First-principles data

Compound, Symmetry, Case, Method, Remark, Surface energy [J m⁻²]
orthorhombic ZrTiSi2, "Pmn2_1, No. 31", "(010) surface plane, 20.1 Å thick layer", r2SCAN+D3(BJ), -, 2.94
rhombohedral InVC2, "R3m, No. 160", "(11-20) surface plane, 6.8 Å thick layer", PET-OMat-S (machine-learned potential), -, 1.38
orthorhombic PdAuSn8, "C222, No. 21", "(010) surface plane, 5.8 Å thick layer", DFT (PBE), doubtful: it includes the strain energy of another functional's geometry, 0.40
wurtzite GaN, P63mc, "(10-10) surface, 8.3 Å film", DFT (PBEsol), -, 1.75
tetragonal Sc2Ni2Sn, "P4/mbm, No. 127", "(100) surface plane, 10.7 Å thick layer", PET-OMat-S (machine-learned potential), -, 1.32
rhombohedral TaNbCN, "R3m, No. 160", "(11-20) surface plane, 4.7 Å thick layer", DFT (PBE), doubtful: it includes the strain energy of another functional's geometry, 2.89
rock-salt SrO, Fm-3m, "(110) surface, 5.4 Å film", DFT (PBEsol), doubtful: it includes the strain energy of another functional's geometry, 1.41
YAlSi, Cmcm, "(110) surface, 11.2 Å film", DFT (LDA), doubtful: it includes the strain energy of another functional's geometry, 1.71
rhombohedral Pb2SSe, "R-3m, No. 166", "(11-20) surface plane, 8.5 Å thick layer", DFT (PBEsol), -, 0.36
Ti2CuAl, Pmmm, "(110) surface, 9.2 Å film", DFT (r2SCAN), -, 1.89
karrooite (MgTi2O5), Cmcm, "(001) surface, 5.1 Å film", rev-vdW-DF2, doubtful: it includes the strain energy of another functional's geometry, 1.41
orthorhombic NiGe, -, "(010) surface plane, 3.5 Å thick layer", PET-MAD-S 1.6 (machine-learned potential), -, 1.29